DFT results

Task: estimate the ωB97M-V//ωB97X-D3(BJ) result for the gas-phase fragmentation of the BCl anion to Cl⁻ and neutral B (remark: not checked against measurements; more diffuse functions might bind the anion more; the ion is at best metastable).
Answer: ΔE of dissociation at 0 K 1.62 eV

Q: What does ωB97M-V//ωB97X-D3(BJ) give for the gas-phase dissociation MoOF4⁻ → MoF4 + O⁻ (remark: not checked against measurements; unsure, as CCSD(T) disagrees)?
A: The ΔE of dissociation at 0 K is 7.62 eV.

Task: estimate the ωB97M-V//ωB97X-D3(BJ) result for the gas-phase dissociation InH2(OMe)⁺ → InH2 + OCH3⁺ (rearranged) (remark: not checked against measurements).
Answer: ΔE of dissociation at 0 K 1.73 eV

Q: What does ωB97M-V//ωB97X-D3(BJ) give for the gas-phase reaction WCl5(AsH3)⁻ → WCl4(AsH3) + Cl⁻ (remark: not checked against measurements)?
A: The ΔE of dissociation at 0 K is 2.45 eV.